Computed values

With HSE06 hybrid DFT, we obtain for lanthanum samarium nitride (La₃SmN₄) (Pm3̄m, cubic) (remark: doubtful: the run may have ended in a false, metastable or unconverged electronic or spin state) a near-Fermi-level density of states (DOS, window half-width ≈ 0.4 eV) of 0.462 states/eV per atom, a spin polarisation in the vicinity of the Fermi level of 98.40 %, a Voigt–Reuss–Hill shear modulus of 76.05 GPa, an E_Hill of 186.1 GPa and a max. atomic spin moment ms of 5.170 μB. With DFT-LDA, we obtain for a neutral vacancy on the S sublattice (site 5 of 8) in tantalum tungsten vanadium sulfide (Ta₂WVS₈) (P3m1, trigonal) (supercell of 36 atoms) a near-Fermi-level density of states (DOS, window half-width ≈ 0.4 eV) of 0.520 states/eV per atom, a spin polarisation in the vicinity of the Fermi level of 6.04 %, a net μ_spin per cell of 1.144 μB and a max. atomic spin moment ms of 0.390 μB. Calculations on a neutral Ta-on-Nb antisite in tantalum niobium nitride (Ta₂NbN₃) (Amm2, orthorhombic) (supercell of 30 atoms) with DFT (PBEsol) yield a near-Fermi-level density of states (DOS, window half-width ≈ 0.4 eV) of 0.106 states/eV per atom. Calculations on Si-site Ge in iridium silicide (Ir₃Si) (I4/mcm, tetragonal) (x_Ge = 25%) with PBEsol+SOC yield a near-Fermi-level density of states (DOS, window half-width ≈ 0.4 eV) of 0.626 states/eV per atom. With r2SCAN meta-GGA, we obtain for cesium sodium cadmium antimonide (CsNaCd₂Sb₂) (P3̄m1, trigonal) a near-Fermi-level density of states (DOS, window half-width ≈ 0.4 eV) of 0.110 states/eV per atom. Calculations on a neutral Ge-on-Pd antisite in PtPdGe4 (R-3m) (24-atom cell) with DFT (PBEsol) yield a near-Fermi-level density of states (DOS, window half-width ≈ 0.4 eV) of 0.418 states/eV per atom. With r2SCAN meta-GGA, we obtain for Te-site I in La₂PTe (R3̄m, rhombohedral) (1/7 substitution) a near-Fermi-level density of states (DOS, window half-width ≈ 0.4 eV) of 0.424 states/eV per atom. Calculations on Bi-site Sb in Sc₄BiTe₂Se (P2/m, monoclinic) (1/4 substitution) with HSE06 hybrid DFT yield a near-Fermi-level density of states (DOS, window half-width ≈ 0.4 eV) of 0.436 states/eV per atom. With optB88-vdW, we obtain for the Nb-Ir compound NbIr (P4/mmm, tetragonal) a near-Fermi-level density of states (DOS, window half-width ≈ 0.4 eV) of 0.860 states/eV per atom. With PBEsol+U, we obtain for magnesium titanium oxide (MgTi₄O₈) (I4̄m2, tetragonal) (remark: doubtful: a missing or small moment may come from starting with too little spin, or none) a near-Fermi-level density of states (DOS, window half-width ≈ 0.4 eV) of 0.328 states/eV per atom. With HSE06 hybrid DFT, we obtain for a neutral vacancy on the Ti sublattice (11-fold site) in Ti-Al compound Ti₂Al (P6₃/mmc, hexagonal) (supercell of 36 atoms) a near-Fermi-level density of states (DOS, window half-width ≈ 0.4 eV) of 0.706 states/eV per atom. With r2SCAN meta-GGA, we obtain for Fe-site As in full-Heusler FeCo₂Ge (1/8 substitution) a near-Fermi-level density of states (DOS, window half-width ≈ 0.4 eV) of 0.270 states/eV per atom, a net μ_spin per cell of 45 μB and a max. atomic spin moment ms of 3.164 μB. Calculations on calcium tungsten nitride (Ca₃W₂N₆) (I4/mmm, tetragonal) with DFT-LDA yield a near-Fermi-level density of states (DOS, window half-width ≈ 0.4 eV) of 0.099 states/eV per atom. With HISS, we obtain for Rh-site Ag in Sc-Hf-Rh-Zn compound ScHfRhZn (F4̄3m, cubic) (1/8 substitution) a near-Fermi-level density of states (DOS, window half-width ≈ 0.4 eV) of 0.390 states/eV per atom. Calculations on strontium palladium silicide (SrPd₄Si) (Pmma, orthorhombic) with DFT (PBEsol) yield a near-Fermi-level density of states (DOS, window half-width ≈ 0.4 eV) of 0.345 states/eV per atom. Calculations on S-site P in Y₄SeS₂ (R3̄m, rhombohedral) (1/8 substitution) with r2SCAN meta-GGA yield a near-Fermi-level density of states (DOS, window half-width ≈ 0.4 eV) of 0.540 states/eV per atom. Calculations on a neutral vacancy on the Ta sublattice (next to 5 Ta and 3 W) in Ta-W-Mo compound Ta₃W₂Mo (Pm, monoclinic) (supercell of 36 atoms) with r²SCAN+D3(BJ) yield a near-Fermi-level density of states (DOS, window half-width ≈ 0.4 eV) of 0.719 states/eV per atom. Calculations on a neutral vacancy on the Zn sublattice (site 5 of 6) in Sc-Ni-Zn compound ScNi₂Zn₁₀ (P1̄, triclinic) (supercell of 26 atoms) with HSE06 hybrid DFT yield a near-Fermi-level density of states (DOS, window half-width ≈ 0.4 eV) of 0.324 states/eV per atom. Calculations on Al-site Hg (next to 8 Al and 4 Nb) in Ti-Ta-Nb-Al compound Ti₂TaNbAl₁₂ (P4/mmm, tetragonal) (x_Hg = 4.17%) with r2SCAN meta-GGA yield a near-Fermi-level density of states (DOS, window half-width ≈ 0.4 eV) of 0.331 states/eV per atom. Calculations on a neutral Nb-on-W antisite (next to 2 Nb, 2 Ta and 4 W) in Ta-Nb-W compound Ta₃Nb₂W₅ (P2/m, monoclinic) (supercell of 40 atoms) with HSE06 hybrid DFT yield a near-Fermi-level density of states (DOS, window half-width ≈ 0.4 eV) of 0.703 states/eV per atom. With DFT (PBEsol), we obtain for Sn-site Al (next to 4 Hf, 4 Nb and 1 Zr) in Hf-Zr-Nb-Sn compound HfZrNb₂Sn₂ (I4mm, tetragonal) (1/10 substitution) a near-Fermi-level density of states (DOS, window half-width ≈ 0.4 eV) of 0.615 states/eV per atom. Calculations on the Zr-Pt compound Zr₅Pt₃ (P6₃/mcm, hexagonal) with HSE06 hybrid DFT yield a near-Fermi-level density of states (DOS, window half-width ≈ 0.4 eV) of 0.644 states/eV per atom. With DFT (PBEsol), we obtain for Hf2Rh (Fd-3m) a near-Fermi-level density of states (DOS, window half-width ≈ 0.4 eV) of 0.931 states/eV per atom. Calculations on N-site S (site 1 of 2) in scandium gallium nitride (Sc₄GaN₃) (P6₃/mmc, hexagonal) (x_S = 16.7%) with r²SCAN+SOC yield a near-Fermi-level density of states (DOS, window half-width ≈ 0.4 eV) of 0.290 states/eV per atom.